Calculated properties

With HSE06 on r²SCAN geometries, we obtain for a Zn atom (bonded to 4 O; 2.67 Å from the defect) at an O vacancy (charge +2; the missing O was bonded to 1 In, 1 Ga and 1 Zn; nearest metals In at 2.5 Å, Zn at 2.7 Å, Ga at 2.8 Å, Zn at 3.0 Å and In at 3.1 Å) in low-density a-InGaZnO4 (ρ = 5.24 g/cm³) (remark: such values missed their lab check; a learned potential made the glass) a quadrupole coupling C_Q of ⁶⁷Zn of 21.1 MHz.